crystal & system & theory & remark & result \\
\hline
α-cristobalite SiO2(101) with a single-silanol density of 4.9 nm⁻² & band of the symmetric Si-C stretch of CH3 bonded to Si (mixed with the symmetric Si-O stretch of O bonded to two Si; one mode per cell) at the reacting site before the step O-SiMe3* + SiH2Cl2 → O-SiH2Cl* + SiMe3Cl (earlier: SiMe3(NMe2) binds at O-H and loses NMe2 as HNMe2), 1.6 nm² supercell & rev-vdW-DF2 & not checked against measurements; less sure, as it couples to atoms that were held & out-of-plane IR intensity per cell 5.1 km/mol \\
H-terminated Si(100)-(2×1) (one H per dimer atom) & band of the antisymmetric N-C stretch of CH3 bonded to N (2 modes per cell) at the reacting site after the step Si-H* + HfCp(NMe2)3 → Si-Hf(C5H5)(NMe2)2* + HNMe2, 1.2 nm² supercell & PBEsol & not checked against measurements; the product may have lower forms; rough, from few k-points & IR intensity per cell summed over both in-plane directions 54 km/mol \\
β-Si3N4(0001) with 6.0 NH2/nm² and 6.0 NH/nm² & band of the antisymmetric Si-N stretch of NH bonded to two Si (one mode per cell) at the reacting site before the step Ru(chd)(CO)3 → Ru(chd)(CO)2* + CO (chd = 1,3-cyclohexadiene), 1.5 nm² supercell & r2SCAN+rVV10 & not checked against measurements; less sure, as it couples to atoms that were held & out-of-plane IR intensity per cell 3.3 km/mol \\